Formula, System, Functional, Remark, "Clamped-film piezoelectric coefficient d33,f along c [pm/V]"
polar orthorhombic (Pca21) Hf0.75Zr0.25O2 with Ge on 6.25% of the cation sites, "stress-free, one quasi-random Hf23Zr7Ge2O64 cell, single domain, axis 1 the long one and 3 along the polarization as counted from fluorite", HSE06, not checked against measurements, -4.80